Simulation summary

When the reaction Rh(acac)(cod)* → Rh(acac)* + cod* on Rh(111) precovered with 23.5 B per nm² (1.57 nm² cell, acac: acetylacetonate, cod: 1,5-cyclooctadiene) is calculated with RPBE//rev-vdW-DF2 (remark: the layer has a lower arrangement that the search missed; the barrier may be far too high, as the path may not begin at the reactant's lowest pose; the surface itself rearranges; the layer rearranges into a higher form than its reference, and a lower one may exist; the search may have missed a lower arrangement of the layer; the path may rise further; only an estimate, as no saddle converged), the transition-state energy referenced to the vapour-phase reactant is 0.21 eV. We ran PBEsol ΔSCF on r2SCAN+rVV10 geometries on a Ta atom (in C8H24N4Ta; bonded to 4 N, and to 2 O of the surface) of the adsorbed product of the step O-H* + Ta(NMe2)5 → O-Ta(NMe2)4* + HNMe2 on amorphous Ta2O5 surface with OH at an areal density of 4.7 nm⁻² (coverage 0.79 per nm²) (remark: its lab check passed, but had no case like this; one small patch, and a learned potential made the glass; the surface is metastable, as it has a lower form; the product may have lower forms; less sure for a transition metal in a compound) and found that its ΔEB(Ta 4f7/2) relative to the substrate line is -1.66 eV. When a top Mn atom (originally bonded to 5 Cl) carrying 1 HCOO (the surface has 1 Cl fewer) on (10-14) facet of MnCl2 (1.58 nm² cell) is calculated with r2SCAN+rVV10, the Bader charge of the Mn atom is 1.45 e, the sum of the Bader charges of the ligands is -0.79 e, the outward displacement of the Mn atom is 0.27 angstrom, the bond length from the Mn atom to its nearest bonded surface atom is 2.38 angstrom and the remaining surface coordination of the Mn atom, ligands excluded is 4. When wurtzite ZnS with Cd on 4.17% of the cation sites (stress-free, one quasi-random Zn46Cd2S48 cell) is calculated with r2SCAN+rVV10 (remark: not checked against measurements), the clamped static relative permittivity perpendicular to the c axis is 8.20, the c-axis static dielectric constant, strain-clamped is 8.68, the ε∞ perpendicular to c is 5.40 and the high-frequency relative permittivity ε∞ along c is 5.51. We ran binary-encounter-Bethe (BEB) theory on G0W0 levels//ωB97X-D3(BJ) on gaseous Ge(OH)2 (name: dihydroxogermanium) (remark: this method missed its lab check) and found that its peak total electron-impact ionisation cross-section is 7.36 Å². We ran r²SCAN on an O atom (neighbours Ga at 1.88 Å (which has 3 O), Zn at 1.92 Å (4 O), In at 2.09 Å (5 O); 2.92 Å from the defect) at an O vacancy (charge 0; the missing O was bonded to 3 Ga and 1 Zn; nearest metals Ga at 1.4 Å, Ga at 1.8 Å, Ga at 2.4 Å, Zn at 2.5 Å and Ga at 3.7 Å) in amorphous In-Ga-Zn-O (In:Ga:Zn = 1:4:1) (remark: not checked against measurements; a learned potential made the glass; with the core hole its sign may differ) and found that its ΔEB(O 1s, initial state) with respect to the pristine-film O average is -0.27 eV and its initial-state O 1s core-level binding energy shift relative to the same atom in the defect-free structure is -0.34 eV. We ran r2SCAN ΔSCF on r2SCAN+rVV10 geometries on an In atom (bonded to 3 Co of the surface) of reacted InCl3 (split into In (on Co) and 3 × Cl (on Co)) on adsorbate-free Co (0001) facet (coverage 1.19 per nm²) (remark: not checked against measurements; other products may be lower) and found that its In 3d5/2 BE shift from In with 3 bonded Cl neighbors in InCl3 vapor (WF of the adsorbate-free surface added) is -4.39 eV, its initial-state In 3d5/2 binding energy shift (vs. In bound to 3 Cl in gaseous InCl3, work function of the adsorbate-free surface added) is -1.15 eV and its final-state (FS) term of the In 3d5/2 CLS (ref. In bound to 3 Cl in InCl3 gas, adsorbate-free surface WF added) is -3.24 eV. When the reaction Si2Cl6* → SiCl2SiCl3* + Cl* on Si-terminated Mo3Si(110) precovered with 3.0 PF3 per nm² (1.35 nm² cell) is calculated with RPBE//rev-vdW-DF2 (remark: the layer rearranges into a higher form than its reference, and a lower one may exist; any barrier to entering the layer is left out), the transition-state energy referenced to the vapour-phase reactant is 2.37 eV.